r2SCAN+D3(BJ) predicts that monoclinic In$_{2}$Ga$_{2}$P$_{3}$As (Pm) (lattice fixed to that of In$_{2}$Al$_{2}$P$_{3}$As) has a calculated band gap of 0.69 eV.